Computed values

Crystal; System; Functional; Remark; Result
amorphous form of Ga2O3; "Ga atom (with a share of the trapped electrons; neighbours O at 1.85, 1.90 and 1.93 Å; nearest metal Ga at 2.47 Å; 3.62 Å from the defect) at interstitial H (charge -1; as a hydroxyl; nearest metals Ga at 2.4 Å, Ga at 2.4 Å, Ga at 2.6 Å, Ga at 2.6 Å and Ga at 2.6 Å)"; DFT-r2SCAN; "such values missed their lab check; a learned potential made the glass; metals trap two of the electrons; includes a lasting rearrangement of the glass"; "gallium-71 quadrupolar coupling C_Q -21.3 MHz; η_Q 0.77"
amorphous In-Ga oxide (In:Ga = 1:5); "Ga atom (bonded to 5 O; 2.34 Å from the defect) at interstitial H (charge -1; as H on metal; nearest metals Ga at 1.5 Å, In at 2.3 Å, Ga at 2.3 Å, Ga at 3.5 Å and Ga at 3.5 Å)"; LAK on r²SCAN geometries; "such values missed their lab check; a learned potential made the glass; usually not the lowest form at this charge; includes a lasting rearrangement of the glass"; gallium-71 quadrupolar coupling C_Q 14.7 MHz
amorphous In-Ga-Zn oxide (In:Ga:Zn = 3:1:1); "Ga atom (bonded to 4 O; 3.69 Å from the defect) at an O vacancy (charge 0; the missing O was bonded to 3 In; nearest metals In at 1.7 Å, In at 1.9 Å, In at 2.0 Å, In at 3.6 Å and Zn at 3.7 Å)"; DFT-r2SCAN; "such values missed their lab check; a learned potential made the glass; the sign means little, as η is near 1"; "gallium-71 quadrupolar coupling C_Q 22.8 MHz; η_Q 0.94"
amorphous In-Ga-Zn oxide (In:Ga:Zn = 2:3:1); "Ga atom (bonded to 4 O; 3.75 Å from the defect) at interstitial H (charge -1; as H on metal; nearest metals In at 1.9 Å, In at 1.9 Å, In at 2.8 Å, Ga at 3.0 Å and Ga at 3.1 Å)"; HSE06 on r²SCAN geometries; "such values missed their lab check; a learned potential made the glass; usually not the lowest form at this charge; includes a lasting rearrangement of the glass"; gallium-71 quadrupolar coupling C_Q 11.5 MHz
low-density amorphous InGaZnO4 (4.75 g/cm³); "Ga atom (with a share of the trapped electrons; neighbours O at 1.85, 1.97, 2.06 and 2.27 Å; nearest metal Zn at 2.74 Å; 1.43 Å from the defect) at an O vacancy (charge 0; the missing O was bonded to 2 In and 1 Ga; nearest metals Ga at 1.4 Å, In at 2.0 Å, In at 2.0 Å, Ga at 3.1 Å and Zn at 3.1 Å)"; DFT-r2SCAN; "such values missed their lab check; a learned potential made the glass"; "gallium-71 quadrupolar coupling C_Q -19.4 MHz; η_Q 0.64"
amorphous oxide of In and Ga in the atomic ratio 2:1; "Ga atom (neighbours O at 1.83, 1.90 and 1.92 Å; H at 1.59 Å; nearest metal In at 3.18 Å; 1.59 Å from the defect) at an O vacancy holding two H (charge +2; as one H on metal and a hydroxyl; the missing O was bonded to 1 In and 2 Ga; nearest metals Ga at 2.0 Å, Ga at 2.1 Å, In at 2.4 Å, In at 3.0 Å and Ga at 3.7 Å)"; DFT-r2SCAN; "such values missed their lab check; a learned potential made the glass; the sign means little, as η is near 1"; "gallium-71 quadrupolar coupling C_Q -20.5 MHz; η_Q 0.97"
amorphous oxide of Ga and Zn in the atomic ratio 2:1; "Ga atom (bonded to 4 O; 3.43 Å from the defect) at an O vacancy (charge 0; the missing O was bonded to 3 Ga; nearest metals Ga at 1.4 Å, Ga at 1.5 Å, Ga at 2.8 Å, Ga at 3.4 Å and Ga at 3.6 Å)"; LAK on r²SCAN geometries; "such values missed their lab check; a learned potential made the glass; includes a lasting rearrangement of the glass"; gallium-71 quadrupolar coupling C_Q -20.4 MHz
amorphous oxide of In and Ga in the atomic ratio 1:2; "Ga atom (neighbours O at 1.87, 1.87, 1.87 and 1.99 Å; H at 1.78 Å; nearest metal In at 3.00 Å; 1.78 Å from the defect) at interstitial H (charge -1; as H on metal; nearest metals Ga at 1.8 Å, In at 2.0 Å, In at 2.7 Å, Ga at 3.2 Å and In at 3.4 Å)"; LAK on r²SCAN geometries; "such values missed their lab check; a learned potential made the glass; usually not the lowest form at this charge"; "gallium-71 quadrupolar coupling C_Q -17.0 MHz; η_Q 0.20"